| Crystal | Space group | System | Theory | Remark | Result |
|---|---|---|---|---|---|
| NbC | I4/mmm | at a (001) biaxial strain of +1.6% | DFT (PBE) | - | density of electronic states g(E) within roughly 0.4 eV on either side of the Fermi level 0.377 states/eV per atom |
| Ag₃GaMg₈Li₄ | Pm3̄m | - | revTPSS | - | density of electronic states g(E) within roughly 0.4 eV on either side of the Fermi level 0.317 states/eV per atom; energy relative to the composition-weighted average of LiMg₂Ag and LiMg₂Ga in their Fm3̄m forms -10.82 meV per atom |
| BeFeCo2 | Fm-3m | - | rev-vdW-DF2 | doubtful | density of electronic states g(E) within roughly 0.4 eV on either side of the Fermi level 0.578 states/eV per atom; spin polarization P close to the Fermi level 10.53 % |
| Fe3Ni4 | R-3m | Ga substituting for Fe (site 2 of 2), 16.7% Ga | r2SCAN meta-GGA | - | density of electronic states g(E) within roughly 0.4 eV on either side of the Fermi level 0.826 states/eV per atom; spin polarization P close to the Fermi level -63.06 %; total spin magnetic moment of the cell 19.03 μ_B; largest local spin magnetic moment μ_spin 2.882 μ_B |
| VTiHf₂O₈ | Cmm2 | neutral vacancy on the O sublattice (site 2 of 4), supercell size: 24 atoms | DFT (PBE) | doubtful | density of electronic states g(E) within roughly 0.4 eV on either side of the Fermi level 0.279 states/eV per atom; spin polarization P close to the Fermi level 96.65 % |
| delta-TiN | - | S substitutional on N, substitution level 1/16 | DFT (PBEsol) | - | density of electronic states g(E) within roughly 0.4 eV on either side of the Fermi level 0.409 states/eV per atom |
| In₂Pt₃ | P6₃/mmc | - | PW91 | - | density of electronic states g(E) within roughly 0.4 eV on either side of the Fermi level 0.204 states/eV per atom |
| Mo₂WNbS₈ | P3m1 | Sc substitutional on Mo (site 2 of 2), substitution level 1/6 | GFN1-xTB (tight binding) | - | density of electronic states g(E) within roughly 0.4 eV on either side of the Fermi level 0.478 states/eV per atom |
| InGaTe2 | P4/mmm | - | DFT (PBE) | - | density of electronic states g(E) within roughly 0.4 eV on either side of the Fermi level 0.443 states/eV per atom |
| WNbSe₄ | P6̄m2 | neutral vacancy on the Nb sublattice, supercell size: 54 atoms | r2SCAN meta-GGA | - | density of electronic states g(E) within roughly 0.4 eV on either side of the Fermi level 0.318 states/eV per atom |
| C14 ScFe2 | P63/mmc | - | DFT-LDA | - | density of electronic states g(E) within roughly 0.4 eV on either side of the Fermi level 1.038 states/eV per atom; spin polarization P close to the Fermi level -0.85 %; largest local spin magnetic moment μ_spin 1.367 μ_B |
| NiCoSi₄ | Pmmn | - | DFT (PBE) | - | density of electronic states g(E) within roughly 0.4 eV on either side of the Fermi level 0.202 states/eV per atom |
| Au₃Ca₃PSb₂ | P6̄ | S substitutional on Sb (next to 6 Au and 3 Ca), 25% S doping | r2SCAN meta-GGA | - | density of electronic states g(E) within roughly 0.4 eV on either side of the Fermi level 0.172 states/eV per atom |
| SnGeSi | Pmm2 | - | r2SCAN meta-GGA | - | density of electronic states g(E) within roughly 0.4 eV on either side of the Fermi level 0.071 states/eV per atom |
| cubic CoSe₂ | Pa3̄ | - | DFT (PBEsol) | - | density of electronic states g(E) within roughly 0.4 eV on either side of the Fermi level 0.662 states/eV per atom; spin polarization P close to the Fermi level 5.78 %; largest local spin magnetic moment μ_spin 0.516 μ_B |
| Nb₂C | P3̄m1 | at a (0001) biaxial strain of -1% | AM05 | - | density of electronic states g(E) within roughly 0.4 eV on either side of the Fermi level 0.488 states/eV per atom |
| La₅Sb₃ | P6₃/mcm | neutral vacancy on the La sublattice (5-fold site), supercell size: 32 atoms | DFT (PBEsol) | doubtful | density of electronic states g(E) within roughly 0.4 eV on either side of the Fermi level 1.018 states/eV per atom |
| GaRhTh | P31m | neutral Th antisite on the Rh site (next to 6 Ga and 3 Th), supercell size: 27 atoms | r2SCAN meta-GGA | - | density of electronic states g(E) within roughly 0.4 eV on either side of the Fermi level 0.597 states/eV per atom |
| Ti₂PBr | P6̄m2 | - | PW91+SOC | doubtful: the average over energy may be far from the value at the Fermi level itself, and can even change the other way | density of electronic states g(E) within roughly 0.4 eV on either side of the Fermi level 0.537 states/eV per atom |
| ordered HfSe₀.₇₅Te₁.₂₅ | P3m1 | - | PBE+D3(BJ) | - | density of electronic states g(E) within roughly 0.4 eV on either side of the Fermi level 0.250 states/eV per atom |
| NbZr₃C₄ | R3̄m | - | DFT (PBE) | - | density of electronic states g(E) within roughly 0.4 eV on either side of the Fermi level 0.250 states/eV per atom |
| rutile-type IrO₂ | - | neutral interstitial O, supercell size: 24 atoms | PW91 | - | density of electronic states g(E) within roughly 0.4 eV on either side of the Fermi level 0.466 states/eV per atom |
| PtMg₂Li | R3̄m | In substitutional on Li, +2% biaxial strain in the (111) plane, 1/8 doping | DFT (PBE) | - | density of electronic states g(E) within roughly 0.4 eV on either side of the Fermi level 0.353 states/eV per atom |
| Co2LiCuO8 | Immm | - | DFT (PBEsol) | - | density of electronic states g(E) within roughly 0.4 eV on either side of the Fermi level 0.676 states/eV per atom; spin polarization P close to the Fermi level -28.41 %; largest local spin magnetic moment μ_spin 0.867 μ_B; energy relative to the composition-weighted average of CoCuO₄ and CoLiO₄ in their Cmmm forms -47.77 meV per atom |